Simulation summary

free-standing (110)-cut slab of CaF₂-type CeO2 (Fm-3m) containing 8 cation planes, with 2 × (O added as a peroxide) on each face per 42 Å² cell / one-shot HSE06 on r2SCAN+rVV10 orbitals and geometries (remark: not checked against measurements) / surface energy per unit area (mean of both faces, relative to the crystal and free O2 at 0 K) 1.49 J/m² / energy relative to the bulk cubic (fluorite, Fm-3m) phase and free O2 at 0 K 482.8 meV per cation / E_ads per O bound as peroxide (vs. bare film + O2, negative if favorable) 0.420 eV / shift in bulk-based ionization potential from the bare-slab value (averaged over both surfaces) 1.30 eV